Calculations on 6H-SiC (0001̄) covered by VGe₂ with r²SCAN yield an interface energy of 2.10 J/m². With HSE06, we obtain for H as an interstitial at the interface of ZrB2(0001) on GaN(0001) (2.85×10¹⁴ per cm²) (remark: the reference site may not be converged; a lone dopant may differ; an idealized interface; the same calculation in r2SCAN failed its lab check on Si and Ge) a segregation energy (from the interior of ZrB2) of -1.88 eV.